Computed values

[optB88-vdW] PtPdGe2 (space group P21/c, No. 14), m/n superlattice, m = 2, n = 2: average volume per atom = 17.2 Å3/atom
[r²SCAN+D4] BiSbSTe2, two-dimensional (2D) nanosheet, two monolayers in the same orientation, tellurium above antimony (remark: doubtful): E_vac − E_CBM = 4.23 eV
[PET-OMAD-S (machine-learned potential)] ordered NaSbS1.5Se0.5 (space group Imm2, No. 44): average volume per atom = 22.4 Å3/atom
[PET-MAD-S 1.6 (machine-learned potential)] WVSi2C4 (space group P3m1, No. 156), m/n superlattice, m = 1, n = 1: E_form = 0.09 eV atom⁻¹
[DFT-PBEsol] Sn2LaNaO6 (space group P4/mmm, No. 123): average volume per atom = 13.2 Å3/atom
[Stillinger-Weber (force field)] ordered Cd0.5Zn0.5Te0.25Se0.5S0.25 (space group R3m, No. 160), m/n superlattice, m = 2, n = 2: average volume per atom = 25.8 Å3/atom
[DFT-r2SCAN] TiGeSi (space group F222, No. 22): E_form = -0.44 eV atom⁻¹
[PBE+D3(BJ)] PtSeTe, two-dimensional (2D) nanosheet, two monolayers in the same orientation, tellurium above selenium (remark: doubtful): E_vac − E_CBM = 5.03 eV
[MS2] MoTe2 (molybdenum ditelluride), two-dimensional (2D) nanosheet, double layer, 180° relative rotation, Te facing a hollow of the other layer: ionization energy = 5.02 eV
[rSCAN] ordered W0.5Mo0.5PSb0.5As0.5 (space group Cm, No. 8), m/n superlattice, m = 1, n = 1: average volume per atom = 17.0 Å3/atom
[DFT-PBE] BiCd4AsCl2 (space group P3m1, No. 156), m/n superlattice, m = 1, n = 1: average volume per atom = 33.4 Å3/atom
[rSCAN] HfZrGeSiO8 (space group I-4), 1 + 1 superlattice: calculated energy band gap = 4.86 eV